compound	symmetry	case	functional	remark	result
Co1 Fe1 P1(001) slab	Pnma	slab thickness = 12.9 Å	PET-OMat-S (machine-learned potential)	-	γ_surf 1.97 J m⁻²
Ga2AlNAs2	I-4m2	-	DFT (PBEsol)	-	volume 18.4 Å3/atom
C1 N1 Nb2(010) slab	Pmmn	slab thickness = 4.4 Å	r2SCAN+rVV10	-	vacuum work function 3.30 eV
titanium tetrabromide (TiBr4)	P2/c	-	PBE+D3(BJ)	doubtful	m_e* 2.62 m0
Bi1 Na1 Se2(11-20) slab	R3m	slab thickness = 9.8 Å	PET-OMat-S (machine-learned potential)	-	γ_surf 0.07 J m⁻²
Ca2Pd3Ge	R-3m	neutral Pd-on-Ge antisite, 24-atom cell, from the pure elements	r2SCAN meta-GGA	doubtful: it includes the strain energy of another functional's geometry	formation enthalpy 0.44 eV
Al1 Ga1 O6 Sc2	R3	germanium incorporated on the gallium sublattice, 1 in every 4 substituted	revPBE	-	total spin magnetic moment of the cell 0.999 μB; maximum site-projected spin moment 0.306 μB
FeNiB	Ima2	(010) surface, 10.0 Å film	DFT (PBEsol)	-	vacuum work function 4.03 eV
ordered AlAs0.8Sb0.2	R3m	-	DFT (PBEsol)	-	transverse elastic wave velocity in the polycrystal 3.090 km s⁻¹; Debye temperature from elastic wave velocities 354.2 K
Al1 Pb1 Zr4	P-6m2	-	DFT (PBEsol)	-	a-axis lattice constant 4.985 Å; lattice parameter c 5.889 Å
C5 Mo6(110) slab	C2/m	slab thickness = 4.4 Å	MACE-MPA-0 (machine-learned potential)	-	γ_surf 2.32 J m⁻²
IrPt3	P4/mmm	-	DFT-LDA	-	electronic density of states near the Fermi level (within about 0.2 eV) 1.713 states/eV per atom